DFT results

## In dangling bond (backed by two P and one O) with added OH near the interface of Al2O3 on In-terminated InP(001), 0.4 Å into the InP from interface 1, its upper cation-terminated (001) face against Al2O3
r²SCAN results
remark: one site in one model; shallow levels aren't counted; a lower structure may be missing; the passivant also bonds to other atoms
stable charge across the gap of InP: 0.00 e